Calculated properties

formula & system & theory & remark & result \\
\hline
Y(MeCp)3 adsorbed on hydroxylated α-Al2O3(0001), with 15.3 bridging OH per nm² & molecularly adsorbed at 0.73 per nm² & r2SCAN+rVV10 & - & surface deformation energy 0.02 eV; energy cost of distorting the adsorbate from its free geometry to its adsorbed geometry 0.08 eV; interaction energy of the strained adsorbate and surface in the distortion/interaction analysis -1.04 eV; E_ads,nl (nonlocal dispersion part of the adsorption energy) -0.69 eV \\
adsorbed O3 on CH3-terminated amorphous SiO2, with 4.1 CH3 per nm² bonded to surface Si & molecularly adsorbed at 0.69 per nm² & r2SCAN+rVV10 & one small patch, and a learned potential made the glass; at best metastable, as a reacted form is lower in r2SCAN+rVV10 & surface deformation energy 0.01 eV; energy cost of distorting the adsorbate from its free geometry to its adsorbed geometry 0.00 eV; interaction energy of the strained adsorbate and surface in the distortion/interaction analysis -0.37 eV; E_ads,nl (nonlocal dispersion part of the adsorption energy) -0.21 eV; ΔZPE of adsorption 0.03 eV; highest adsorbate harmonic frequency 1238 cm-1 \\